Computed values

crystal & space group & case & theory & paramagnetic bandgap Eg calculated with DMFT [eV] & largest long-lived local moment of the paramagnet along a single axis from dynamical mean-field theory [Bohr magnetons] & maximum DMFT instantaneous local moment √⟨m_z²⟩ [Bohr magnetons] \\
\hline
TiHCl2 & C2/m & double counting: following, kelvin: 600 & PBEsol+DMFT at 600 K, paramagnetic & 0.0 & 1.0 & 1.49 \\